Simulation summary

crystal	symmetry	system	theory	remark	result
Rh(CH2CHCH2)3_ads → Rh(CH2CHCH2)2_ads + CH2CHCH2_ads on the Rh(211) slab (areal density of preadsorbed CH2CHCH2 = 2.2 nm⁻²)	-	in-plane cell area 1.78 nm²	RPBE//rev-vdW-DF2	no saddle, as the path falls straight to the products; the reactant is unbound in this method, so this means little	E_a along the proposed path (from the adsorbed reactant) 0.17 eV
cubic CdSe	F-43m	tensile loading in the [100] direction, uniaxial stress state	DFT-PBEsol	-	true tensile stress σ at ε = 1% 0.26 GPa; true tensile stress σ at ε = 2.5% 0.67 GPa; true tensile stress σ at ε = 5% 1.44 GPa; true tensile stress σ at ε = 7.5% 2.32 GPa; true tensile stress σ at ε = 10% 3.29 GPa; true tensile stress σ at ε = 12.5% 4.35 GPa
elementary step Ru(C2H4)Cl(CO)3* → RuCl(CO)3* + C2H4* on RuAl(110) with mixed Al/Ru termination	-	-	RPBE//rev-vdW-DF2	a ligand is bound by another atom than usual; no saddle was found on the path	E_a along the proposed path (from the adsorbed reactant) 0.48 eV
cubic HfC	Fm-3m	F at a vacancy trap on the Hf sublattice, F at Hf vacancy, 5 Hf and 1 C neighbours, host C displaced off lattice sites, vacancy formation included, F2 gas and elemental Hf references	RPBE on rescaled r2SCAN geometries	not checked against measurements	solution energy without ZPE correction 3.67 eV; E_sol incl. r2SCAN ZPE 3.69 eV
Al(CH3)2Cl* + CuCl* -> Al(CH3)2Cl2* + Cu* on Al/Cu-terminated θ CuAl2 (101)	-	-	harmonic transition-state theory on optB88-vdW//rev-vdW-DF2	the same calculation in rev-vdW-DF2 missed its lab check on barriers; the surface itself rearranges; the path's real top is probably higher; only an estimate, as no saddle converged	log10 of the forward rate constant in site⁻¹ s⁻¹ at 200 °C and unit coverages 7.8; log10 of the forward rate constant in site⁻¹ s⁻¹ at 300 °C and unit coverages 8.6; log10 of the forward rate constant in site⁻¹ s⁻¹ at 400 °C and unit coverages 9.1; log10 k_b (s⁻¹ per site, unit coverages) at 300 °C 10.0
amorphous oxide of In and Ga in the atomic ratio 2:1	-	Ga atom (bonded to 4 O; 3.37 Å from the defect) at interstitial H (charge -1; as H on metal; nearest metals Ga at 1.6 Å, In at 2.5 Å, In at 2.8 Å, In at 3.0 Å and Ga at 3.2 Å)	LAK on r2SCAN geometries	such values missed their lab check; a learned potential made the glass; usually not the lowest form at this charge	⁷¹Ga quadrupole coupling constant (C_Q) 27.6 MHz
Si DB backed by three O atoms near the Si(110)/SiO2 interface	-	4.3 Å into the amorphous SiO2 from interface 2, total charge 0, reaction: Si• + HCl → Si-Cl + H	r2SCAN+rVV10	one path at one site in one model; not checked against measurements	E(separated products) − E(separated reactants) -0.43 eV
bare a-InGaZnO4	-	one impact of a neutral 25 eV Ar atom, impinging along the normal, 0.1 Å off the middle of the widest gap between top atoms, lateral distances 1.13 Å to O sitting 1.8 Å below the top and 1.83 Å to Zn sitting 2.4 Å below the top, 0 K slab, depths referenced to the host's top atom (positive below, negative above)	r2SCAN molecular dynamics	one trajectory, not a mean; a learned potential made the glass	depth coordinate of the projectile at time 1.2 fs -1.32 Å; depth coordinate of the projectile at time 7.1 fs -0.67 Å; depth coordinate of the projectile at time 13.1 fs -0.02 Å; depth coordinate of the projectile at time 19.4 fs 0.62 Å; depth coordinate of the projectile at time 26.6 fs 1.24 Å; depth coordinate of the projectile at time 34.2 fs 1.78 Å
reaction Ir(EtCp)(chd)(g) + 7/2 N2H4(g) → Ir(s) + C6H6(g) + 7 HCN(g) + 9 H2(g)	-	chd: 1,3-cyclohexadiene	r2SCAN+rVV10//rev-vdW-DF2	this method missed its lab check, putting depositions too far uphill	electronic reaction energy ΔE_r 9.30 eV; Δ_rG at 200 °C, p_i = 1 bar for every gas -1.54 eV; Δ_rG at 300 °C, p_i = 1 bar for every gas -3.29 eV; Δ_rG at 400 °C, p_i = 1 bar for every gas -5.06 eV
the reaction HCHO* → HCO* + H* on Ru(0001) precovered with 1.3 dmpd per nm²	-	1.59 nm² cell, dmpd: 2,4-dimethylpentadienyl	rev-vdW-DF2	this method missed its lab check on clean surfaces' barriers; the clean surface's cell may differ in width	change in transition-state energy from the clean surface, with both energies relative to the gas 0.09 eV
hexagonal WC	P-6m2	WC-type crystal, [0001] compressive loading, cell otherwise free to relax	DFT (r2SCAN)	-	smallest eigenvalue ρv² of the acoustic tensor under 18% compressive strain 82.2 GPa
monoclinic HfO2	P21/c	C on O's site next to Mg on Hf's site, charge 0, spin 1, on the O site with 3 Hf at a mean 2.08 Å, about C1 symmetry, nucleus: Hf with 6 O at 2.09 to 2.18 Å and 1 C at 2.34 Å, 2.34 Å from the atom with the most spin	PBEsol on HSE06 geometries	the ground state is unsure	spin density integrated over the atom's Voronoi cell 0.089 electrons
4-atom Bi cluster on the Ag(111) surface	-	lowest total energy among the structures sampled, no cluster-surface reaction	RPBE	the same calculation in r2SCAN+rVV10 missed its lab check	energy gain per atom on clustering of isolated adatoms (positive if clustering is favourable) 0.43 eV; adatom detachment energy (one atom, final state an isolated adatom) 0.43 eV; average energy per atom needed to remove all atoms of the cluster from the surface to vacuum as free atoms 2.30 eV; reaction energy for dissociation into adsorbed fragments of 2 and 2 atoms 0.86 eV
SiO2/4H-SiC (polar faces, model 3)	-	Si dangling bond (backed by three C) with P in place of the Si (charge +1; spin moment 1 μB; 0.8 Å into the 4H-SiC from the interface at the Si face (0001) of 4H-SiC; nearest its centre are P at 0.0 Å, C at 1.8 Å and C at 1.8 Å) in a stack	PBEsol on HSE06 geometries	atoms' shifts narrowly missed their lab check; one small model of the interface	initial-state O 1s binding energy shift due to the defect, for a single atom 3.4 Å from the defect centre 0.50 eV; mean initial-state C 1s core-level shift (CLS) in binding energy due to the defect for 2 atoms at 3.5 Å from its centre 0.47 eV
bare Si(100) in the p(2×2) buckled-dimer reconstruction	-	C atom (bonded to H and 2 C, and to Si of the surface; one of 2 alike) of intact adsorbed aniline, adsorbate coverage of 0.85 per nm²	HSE06 ΔSCF on r2SCAN+rVV10 geometries	not checked against measurements	C 1s core-level shift (CLS) vs. C bonded to H and 2 C in gas-phase aniline, averaged over 2 such atoms -0.24 eV
lone CO molecule on free-standing 2D h-BN with an 16-atom vacancy of four rings in a pyrene arrangement, the pore rim of 10 atoms each carrying one H	-	relaxed defect with distinct sides, one designated upper	HSE06-D3(BJ) on r2SCAN+rVV10 geometries	r2SCAN+rVV10 missed its lab check on the few such cases measured; partly strain, at r2SCAN+rVV10's lattice constant; only a gas that has settled in a well meets a barrier	energy of the penetration transition state with respect to the free gas -0.082 eV